DFT results

compound  system  method  remark  result
the reaction Al(C2H5)(Cp)* → Al(C2H5)* + (Cp)* on Al-terminated θ-CuAl2(001)  -  RPBE//rev-vdW-DF2  this method puts whole depositions too far uphill; a bond is so stretched that an adsorbate may be little more than its pieces  reaction energy (each species adsorbed separately) -0.36 eV
amorphous InGaZnO4  In atom (bonded to 6 O; to 5 O without the defect; 3.55 Å from the defect) at an O vacancy (charge +2; the missing O was bonded to 2 In and 1 Zn; nearest metals In at 2.2 Å, Ga at 2.4 Å, Zn at 2.7 Å, Ga at 3.0 Å and In at 3.0 Å)  HSE06 on r2SCAN geometries  such values missed their lab check, which had only other elements; a learned potential made the glass  quadrupole coupling C_Q of ¹¹⁵In -162 MHz